Computed values

r²SCAN+rVV10 shifted to the HSE06 gap predicts that Na2Tl3AgCl6 (C2/m) has an onset of direct absorption at 1 per μm of 3.65 eV, a theoretical onset above band gap of 0.16 eV, an onset of direct absorption at 10 per μm of 4.26 eV, a direct absorption at 589 nm of 0.00 per μm and an efficiency of an ideal solar cell 0.5 μm thick by direct absorption of 0.7 %.
r²SCAN+U shifted to the HSE06 gap predicts that MnF4 (I41/a) has an onset of direct absorption at 1 per μm of 4.27 eV, a theoretical onset above band gap of 0.09 eV, an onset of direct absorption at 10 per μm of 5.55 eV, a direct absorption at 589 nm of 0.00 per μm and an efficiency of an ideal solar cell 0.5 μm thick by direct absorption of 0.0 %.
r²SCAN+rVV10 shifted to the HSE06 gap gives ScYI₆ (C2, #5) an onset of direct absorption at 1 per μm of 3.37 eV, a theoretical onset above band gap of 0.23 eV, an onset of direct absorption at 10 per μm of 3.49 eV, a direct absorption at 589 nm of 0.00 per μm and an efficiency of an ideal solar cell 0.5 μm thick by direct absorption of 1.9 %.
r²SCAN+rVV10 shifted to the HSE06 gap predicts that C₁₂H₈Cl₄N₂ (C2/c, #15) has an onset of direct absorption at 1 per μm of 3.79 eV, a theoretical onset above band gap of 0.09 eV, an onset of direct absorption at 10 per μm of 3.88 eV, a direct absorption at 589 nm of 0.00 per μm and an efficiency of an ideal solar cell 0.5 μm thick by direct absorption of 0.3 %.
r²SCAN+U shifted to the HSE06 gap predicts that Sr2TiF7 (P21/c) has an onset of direct absorption at 1 per μm of 5.45 eV, a theoretical onset above band gap of 2.18 eV, an onset of direct absorption at 10 per μm of 7.96 eV, a direct absorption at 589 nm of 0.00 per μm and an efficiency of an ideal solar cell 0.5 μm thick by direct absorption of 0.3 %.
r²SCAN+rVV10 shifted to the HSE06 gap predicts that NpNaK₂Br₆ (P2₁/c, #14) has an onset of direct absorption at 1 per μm of 4.90 eV, a theoretical onset above band gap of 1.11 eV, an onset of direct absorption at 10 per μm of 5.03 eV, a direct absorption at 589 nm of 0.00 per μm and an efficiency of an ideal solar cell 0.5 μm thick by direct absorption of 0.0 %.
r²SCAN+rVV10 shifted to the HSE06 gap predicts that C14H34CuN4O18S2 (P-1) has an onset of direct absorption at 1 per μm of 5.25 eV, a theoretical onset above band gap of 1.46 eV, an onset of direct absorption at 10 per μm of 6.35 eV, a direct absorption at 589 nm of 0.00 per μm and an efficiency of an ideal solar cell 0.5 μm thick by direct absorption of 0.0 %.
r²SCAN+U shifted to the HSE06 gap predicts that CaNi₃C₄O₁₂ (R32, #155) has an onset of direct absorption at 1 per μm of 5.37 eV, a theoretical onset above band gap of 0.31 eV, an onset of direct absorption at 10 per μm of 5.94 eV, a direct absorption at 589 nm of 0.00 per μm and an efficiency of an ideal solar cell 0.5 μm thick by direct absorption of 0.0 %.